DFT results

Ta2NbMoS8 (space group Pmm2), substitutional Br on the S site (next to 2 Mo and 1 Ta), 1 in 16 by HSE06+D3(BJ) => substitution energy -0.16 eV
La2PbI2 (space group R-3m), sheet, 1 layer by rVV10 => energy of formation -1.28 eV/atom
SrYCuS3 (space group P2_1/m), (010) facet, 3.9 Å film by DFT (r2SCAN) => surface energy 0.70 J/m2
Y2IrNi (space group P4/mmm) by DFT (r2SCAN) => density of states within about 0.4 eV of the Fermi level 0.527 states/eV per atom
InAl2BAs4 (space group R3m), neutral As on the Al site (site 2 of 2), 32-atom cell by r²SCAN+rVV10 (remark: doubtful) => net spin moment of the cell 0.222 μB, largest spin moment on one atom 0.042 μB
NiCu2AgAl (space group Pm) by DFT (r2SCAN) => energy of formation 0.10 eV/atom
Cd5S2Se3 (space group C2), (100) facet, 18.9 Å film by MACE-MPA-0 (machine-learned potential) => surface energy 0.56 J/m2
Mg4Rh2SnGe (space group P-6m2) by PET-OMat-S (machine-learned potential) (remark: without LO-TO splitting) => top optical phonon 286 cm-1
Nb5Bi (space group Cmmm), (100) facet, 4.6 Å film by hybrid DFT (HSE06) => calculated band gap 0.00 eV
SnGeO3 (space group R-3), sheet, 1 layer by hybrid DFT (HSE06) => electron affinity 1.47 eV
Mg2GeO4 (space group Fd-3m), Cu substituting for Ge, 25% Cu by TASK => net spin moment of the cell 3 μB, largest spin moment on one atom 1.109 μB
CrMn3Te8 (space group R-3m), sheet, 1 layer by rVV10 => work function 4.90 eV
HfZr2Ti3N6 (space group P2/m), neutral Ti vacancy defect (site 1 of 2), 24-atom cell, from the pure elements by DFT (r2SCAN) => defect formation energy 2.17 eV
KScTl2I6 (space group R3), Br substituting for I (site 1 of 2), 1 in 18 by DFT (r2SCAN) => substitution energy -0.58 eV
La2CrAl3 (space group P63/mmc) by PBEsol+DMFT => calculated band gap 0.00 eV
Sr3Ca4Zn (space group P4/mmm), neutral C interstitial, 32-atom cell, from the pure elements by BEEF-vdW (remark: doubtful: it includes the strain energy of another functional's geometry) => defect formation energy 0.59 eV